Simulation summary

SSe3Zr4 [Pm-3m]
functional: WC
calculated band gap: 0.00 eV

Bi2HfO6Pb [Pmm2]
functional: HSE06
calculated band gap: 2.00 eV

HfTiO4 [I-4m2], +2.4% biaxial strain in the (001) plane, other dimensions held
functional: GW (G0W0 from PBE)
calculated band gap: 3.76 eV
measured: HfTiO4 (orthorhombic, Pbcn): optical gap 3.42 eV (nanostructure, nanocrystalline sputtered film, allowed indirect transition, optical transmission)

ZrO2 [P42/nmc], +2.4% uniaxial strain along [001]
functional: GW (G0W0 from PBE)
calculated band gap: 5.61 eV
measured: unstrained ZrO2 (tetragonal, P42/nmc): band gap 5.8 eV

Bi2Sb4Te9 [P-3m1]
functional: LDA
calculated band gap: 0.17 eV

Ge3HfSn4 [P3m1]
functional: LDA
remark: doubtful: the gap is so narrow that the bands may be crossed or inverted
calculated band gap: 0.09 eV

Ti3MoN2 [Imm2]
functional: PBE
calculated band gap: 0.00 eV

Cd4S3Se [P-43m]
functional: WC
calculated band gap: 0.76 eV

Al2SiO5 [Pnnm], -2.25% biaxial strain in the (001) plane
functional: HSE06@PBE
calculated band gap: 6.73 eV
measured: unstrained Al2SiO5 (andalusite, Pnnm): band gap 9.2 eV (300 K, normal-incidence specular reflectance)

Al3CuNi2 [P4mm], uniaxial [001] strain of +0.8%
functional: PBEsol
calculated band gap: 0.00 eV

cubic perovskite rubidium lead trichloride, at a pressure of 2 GPa
functional: HSE06@PBE
calculated band gap: 2.24 eV

AlAsGaSb [R3m], +2% (10-10) biaxial strain, out-of-plane dimension fixed
functional: PBEsol
remark: doubtful: the gap is so narrow that the bands may be crossed or inverted
calculated band gap: 0.13 eV